First-principles data

tetragonal P42/nmc HfO2 with Ca and Nb substituting 3.12% and 6.25% of the cations, respectively, fully relaxed Hf29Nb2CaO64 supercell, one special quasi-random structure | PBEsol (remark: the same calculation in r2SCAN+rVV10 missed its lab check; the tetragonal cell is distorted, and is tetragonal only on average) | energy difference from the polar Pca2_1 phase, E − E(Pca2_1): 47.9 meV per formula unit
B4C (Cm), manganese interstitial | DD-RSH-CAM | nearest-neighbour Mn–B distance, charge state +2: 2.04 Å | nearest-neighbour Mn–B distance, charge state +1: 2.04 Å | nearest-neighbour Mn–B distance, charge state 0: 1.97 Å | nearest-neighbour Mn–B distance, charge state -1: 1.92 Å | nearest-neighbour Mn–B distance, charge state -2: 1.93 Å
AlN(10-10) (clean surface), Ga atom (bonded to 3 C, and to N of the surface) of intact adsorbed GaEt3, 1.08 nm⁻² coverage | HSE06 ΔSCF on r²SCAN+rVV10 geometries (remark: not checked against measurements; at best metastable, as a reacted form is lower) | shift in Ga 2p3/2 binding energy from Ga bonded to 3 C in gas-phase GaEt3: -0.97 eV
amorphous HfO2 with 6.7 OH per nm², etch step *Hf + *OH + HCl(g) → *Hf-Cl + H2O(g) (HCl turning OH into H2O), 1.19 nm² cell | rev-vdW-DF2//r²SCAN+rVV10 (remark: not checked against measurements; a barrierless path may exist; a higher saddle may lie on the way; a lower path may exist; one patch of a glass that a learned potential made; the saddle covers only a later part of the step) | E_TS − E_IS: 0.03 eV | energy of the TS referenced to the separated reactants: -0.49 eV
the sublimation Mg2(tBu)4(s) → Mg2(tBu)4(g), molecular crystal, space group P21/c, 4 formula units per primitive cell | r²SCAN-D4//rev-vdW-DF2 (remark: the same calculation in rev-vdW-DF2 missed its lab check on differences between like compounds) | static-lattice sublimation energy: 112.5 kJ mol⁻¹ | enthalpy of sublimation at 298 K, estimated as the static sublimation energy minus 2RT: 107.6 kJ mol⁻¹ | static sublimation energy (D4 dispersion term only): 70.6 kJ mol⁻¹
α-Al2O3, complex formed by magnesium on the aluminum site and nitrogen on the oxygen site, charge +1, C1 symmetry, local vibrational mode: the only one, mainly a stretch of O-N | HSE06 at r²SCAN's lattice (remark: its lab check passed, but had no case like this; may lie within the host's longitudinal optical band) | harm. freq.: 985 1/cm
the reaction Al(CH3)2Cl* → Al(CH3)Cl* + CH3* on Al-terminated Al3Ti(110) precovered with 8.6 Br per nm², 1.4 nm² cell | rev-vdW-DF2 (remark: this method missed its lab check on clean surfaces' barriers; the layer has a lower arrangement that the search missed; counts from the reactant's rearranged layer; the top may be too high, as its layer is in a higher form than the reactant's; may include a further rebuilding of the surface; a lower path, on which other bonds change too, may exist; only an estimate, as no saddle converged) | E_a,app (from the gas-phase reactant): 4.00 eV
O vacancy with added N near the amorphous HfO2/amorphous SiO2 interface, 2.0 Å deep in a-HfO2, measured from interface 1 | r²SCAN (remark: one site in one model; a metastable level in HSE06; the glass itself may hold the carrier; the same calculation in HSE06 missed its lab check) | E_t − E_v (+2/+1), a-HfO2: 0.85 eV | E_t − E_v (+1/0), a-HfO2: 0.76 eV | E_t − E_v (0/-1), a-HfO2: 0.52 eV